Simulation summary

[GGA-PBEsol] CuPt-ordered GaAlAs2 (R3m): lowest optical phonon at the zone centre (negative if imaginary) = 63.07 cm⁻¹, mean lattice thermal conductivity at 300 K = 34.97 W/(m K), lattice thermal conductivity across the c axis at 300 K = 36.40 W/(m K), lattice thermal conductivity along the c axis at 300 K = 32.10 W/(m K), mean lattice thermal conductivity at 300 K with a single isotope of each element = 35.42 W/(m K) [expt.: Al0.5Ga0.5As (alloy, F-43m): thermal conductivity 11 W/(m K) (alloy)]
[rVV10] Ti2SnS5Se (P3m1) (remark: without LO-TO splitting): highest zone-center phonon frequency = 356 cm⁻¹
[GGA-PBEsol] BaMn2Bi2 (I4/mmm), at 0.5 GPa: lowest optical phonon at the zone centre (negative if imaginary) = 45.64 cm⁻¹
[rMS-RPBEl] TiIrPt2 (P4/mmm): volume = 14.6 Å³ per atom
[HSE] ordered Cd₀.₇₅Zn₀.₂₅S (P3m1, no. 156): calculated smallest direct gap = 2.329 eV
[LDA] ZrTiZn4 (F-43m): net magnetic moment = 0.26 μB per atom
[PET-MAD-S 1.6 (machine-learned potential)] MgZr₂Au (P4mm, no. 99): bulk modulus = 76 GPa
[HSE] Pb₆S₂Te₃Se (Amm2, no. 38): calculated band gap = 0.77 eV
[HSE] Sc4PSe3 (Pm-3m), -2% biaxial strain in the (111) plane: volume = 19.3 Å³ per atom
[mBEEF] Mg₂Ni₃In (R3̄m, no. 166) (remark: doubtful: it includes the strain energy of another functional's geometry): formation energy = -0.20 eV per atom
[SevenNet-0 (machine-learned potential)] Mg3Cu2Ag3 (P-62m): formation energy = -0.13 eV per atom
[GGA-PBEsol] PtAl₆Ge₂ (P6̄2m, no. 189): bulk modulus = 95 GPa